{"formula": "beta-Si₃N₄", "case": "(Oᵢ + P_Si) complex, spin state with total moment 0 μB for defect charge +1 and 1 μB for defect charge 0, metastable form of the defect at charge 0", "xc": "HSE06 hybrid DFT", "remark": "the pair isn't bound at some charges; such values missed their lab check", "relaxation energy in charge state +1, from the equilibrium geometry of charge state 0 [eV]": 1.85, "mean number of phonons emitted (Huang–Rhys factor) on relaxing in charge state +1 from the charge 0 geometry": 30, "ħω_eff, charge state q = +1, along the +1/0 configuration coordinate [meV]": 58, "relaxation energy in charge state 0, from the equilibrium geometry of charge state +1 [eV]": 1.33, "mean number of phonons emitted (Huang–Rhys factor) on relaxing in charge state 0 from the charge +1 geometry": 21, "ħω_eff, charge state q = 0, along the +1/0 configuration coordinate [meV]": 58}
{"formula": "GaN", "sg": "P63mc", "case": "cleavage through a sheet of interstitial H in the (10-10) plane, wurtzite structure, 3.02 H per nm² or 1 per 2 primitive cells of the plane, neutral cell, cut between atomic planes 1.84 Å apart, with Ga and N outermost on both sides", "xc": "r2SCAN meta-GGA", "unrelaxed cleavage energy at full separation [J/m^2]": 3.163}
{"formula": "MoSi₂", "sg": "I4/mmm, tetragonal", "case": "diffusion of interstitial S, 1 bar S₂ atmosphere, fastest transport direction, lying in the (001) plane, ideal dilute solution assumed, compound formation excluded", "xc": "r2SCAN + harmonic transition-state theory", "remark": "not checked against measurements", "log₁₀[Φ/(atoms m⁻¹ s⁻¹)] at 100 °C": -77.3, "log₁₀[Φ/(atoms m⁻¹ s⁻¹)] at 400 °C": -35.2, "log₁₀[Φ/(atoms m⁻¹ s⁻¹)] at 800 °C": -15.6}
{"formula": "amorphous multicomponent oxide with In, Ga and Zn cations in a mole ratio of 3:1:1", "case": "O atom (bonded to 3 In; 3.08 Å from the defect) at an O vacancy (charge 0; the missing O was bonded to 1 In and 2 Ga; nearest metals In at 1.4 Å, Ga at 1.8 Å, Ga at 2.3 Å, In at 3.5 Å and In at 3.5 Å)", "xc": "LAK on r2SCAN geometries", "remark": "such values missed their lab check; a learned potential made the glass; it may ionize in a larger cell", "C_Q (e²qQ/h) of ¹⁷O [MHz]": 3.41}
{"formula": "B1 MgO", "case": "Niᵢ center, charge state q = 0", "xc": "r2SCAN + T-matrix", "remark": "not checked against measurements; rough, as an atom is too loosely held to be harmonic", "f_res,min from the phonon scattering phase shifts, sharp or broad resonance [THz]": 1.6}
{"formula": "amorphous Ga-Zn oxide (Ga:Zn = 1:1)", "case": "Ga atom (bonded to 5 O at 1.85 to 2.05 Å), defect-free, quenched sample 8", "xc": "LAK on r2SCAN geometries", "remark": "such values missed their lab check; a learned potential made the glass", "⁷¹Ga NMR quadrupolar coupling parameter C_Q [MHz]": 9.7}
{"formula": "SiO₂/4H-SiC stack with (0001) and (000-1) interfaces", "case": "Si dangling bond (backed by three C) with Sb in place of the Si (charge +1; spin moment 1 μB; 0.5 Å into the 4H-SiC from the interface at the Si face (0001) of 4H-SiC; nearest its centre are Sb at 0.0 Å, C at 2.1 Å and C at 2.1 Å) in a stack", "xc": "PBEsol on HSE06 geometries", "remark": "atoms' shifts narrowly missed their lab check; one small model of the interface", "defect-induced Si 2p BE shift in the initial-state approximation (one atom, 3.2 Å from the defect center) [eV]": 0.40, "initial-state ΔBE of Si 2p induced by the defect, mean of 2 atoms at 3.3 Å from the defect's centre, the 3rd most positive of 3 sorts at that distance [eV]": 0.38, "Si 2p initial-state CLS induced by the defect, mean over 2 atoms at a distance of 3.3 Å from the defect centre, 2nd highest in value among 3 atom classes at that distance [eV]": 0.50, "defect-induced Si 2p core-level binding energy shift (initial-state approximation, single atom at 3.3 Å from the defect centre, highest-valued of 3 groups there) [eV]": 0.57, "defect-induced O 1s BE shift in the initial-state approximation (one atom, 3.4 Å from the defect center) [eV]": 0.48}
{"formula": "F-43m AlP containing 7.6×10²⁰ cm⁻³ of O_P defects (3.12% of P sites)", "case": "periodically repeated neutral impurity with 3m point symmetry, at the pure host's r2SCAN lattice constants, SOC not included", "xc": "TASK on r2SCAN geometries", "remark": "not checked against measurements", "doping-induced shift of the lowest sublevel of the split conduction band edge (majority spin) [eV]": 0.006, "share of spectral weight held by the lowest level resulting from the splitting of the majority-spin CBM [%]": 65, "doping-induced shift of the second-lowest sublevel of the split conduction band edge (majority spin) [eV]": 0.227, "majority-spin spectral weight of the second-lowest split conduction-band-edge level [%]": 26}
{"formula": "H-terminated 4H-SiC(0001̄) (one H per surface C atom)", "case": "etch step (*Si)3CH + CH3(g) → (*Si)3C• + CH4(g) (CH3• taking H), in-plane cell area of 0.98 nm²", "xc": "rev-vdW-DF2//r2SCAN+rVV10", "remark": "r2SCAN+rVV10 missed its lab check on barriers; on the hexagonally stacked one of this polytype's two terraces; semilocal DFT tends to lower or remove radicals' barriers", "activation energy from the adsorbed state [eV]": 0.16, "E(TS) − E(separated reactants) [eV]": 0.03, "Ea,rev (from adsorbed products) [eV]": 0.55, "overall reaction barrier, taken as the greatest climb from any state to a later one on the energy profile including desorption [eV]": 0.16}
{"formula": "a-In-Ga-O (cation ratio In:Ga = 1:2)", "case": "Ga atom (bonded to 4 O; 3.57 Å from the defect) at an O vacancy holding one H (charge -1; as H on metal; the missing O was bonded to 2 In and 2 Ga; nearest metals In at 1.8 Å, Ga at 2.0 Å, In at 2.1 Å, Ga at 2.5 Å and Ga at 3.7 Å)", "xc": "r2SCAN meta-GGA", "remark": "such values missed their lab check; a learned potential made the glass; metals trap two of the electrons, and in HSE06 such forms are almost never as stable as charge +1", "⁷¹Ga NMR quadrupolar coupling parameter C_Q [MHz]": -15.7, "η (EFG)": 0.38}
{"formula": "second transition state in the aqueous cleavage of the Ge-H bond of Ge(GeH3)3-H (a cluster model of germanium) by OH⁻ with N(CH3)4⁺", "case": "3 further explicit waters, etchant at 1 mol/L, its parts already together, direct path with no adduct; at this point: H transfer", "xc": "ωB97M-V/SMD//B3LYP-D4", "intrinsic atomic orbital partial charge on the central germanium atom [e]": 0.45, "leaving H atom charge (IAO) [e]": -0.47}
{"formula": "a-In-Zn-O (cation ratio In:Zn = 2:1)", "case": "In atom (bonded to 5 O at 2.08 to 2.22 Å), no defects, quench #5", "xc": "r2SCAN with semicore states", "remark": "such values missed their lab check, which had only other elements; a learned potential made the glass", "¹¹⁵In nuclear quadrupole coupling constant (C_Q) [MHz]": 137}